Computed values

## the reaction CHC* → CH* + C* on Al/Sc-terminated Al3Sc(111) precovered with 13.8 Al per nm², 1.16 nm² cell
harmonic transition-state theory on optB88-vdW//rev-vdW-DF2 results
remark: the same calculation in rev-vdW-DF2 missed its lab check on clean surfaces' barriers; the barrier may be too high, as the path starts above the reactants' lowest state
log10 of the forward rate constant in s⁻¹ at 200 °C: 4.2
log10 of the forward rate constant in s⁻¹ at 300 °C: 5.8
log10 of the forward rate constant in s⁻¹ at 400 °C: 7.0
log10 of the backward rate constant in site⁻¹ s⁻¹ at 300 °C and unit coverages: -3.7

## amorphous InGaZnO₄ cooled from the melt at 3 K/ps, O atom (neighbours Zn at 1.99 Å (which has 4 O), In at 2.17 Å (6 O), In at 2.25 Å (6 O), In at 2.27 Å (6 O); 2.47 Å from the defect) at interstitial H (charge 0; as H on metal; nearest metals Zn at 1.8 Å, Zn at 1.9 Å, In at 2.5 Å, Ga at 2.8 Å and Zn at 3.4 Å)
r2SCAN meta-GGA results
remark: a learned potential made the glass; the structure isn't a minimum in HSE06; this form is never the stable one in HSE06
¹⁷O isotropic hfcc: -24.7 MHz
smallest-magnitude principal value of the ¹⁷O hyperfine tensor: -11.1 MHz
¹⁷O hyperfine coupling A_yy (intermediate-magnitude principal value): -11.4 MHz
largest-magnitude principal component of the oxygen-17 hyperfine interaction: -51.5 MHz